hafnium titanium carbide Hf$_{5}$TiC$_{6}$ (P$\bar{3}$m1, #164), neutral B interstitial defect ($\mathrm{B_{i}}$), 36 atoms per supercell; TM; electronic density of states near the Fermi level (within about 0.4 eV) 0.197 states/eV per atom